DFT results

DFT-PBEsol gives VNbO4 [Cmmm, orthorhombic] (+1% equibiaxial strain in (001)) an a-axis length of 6.637 Å, a b of 6.729 Å, a c-axis lattice parameter of 2.937 Å, a mass per unit volume of 5.262 g cm⁻³, an average nearest-neighbour interatomic distance of 1.986 Å and a shortest bond length from Nb to its first coordination sphere of 2.001 Å.
DFT-HSE06 gives Ga3PAs2 [P3m1] a calculated bandgap energy of 1.38 eV.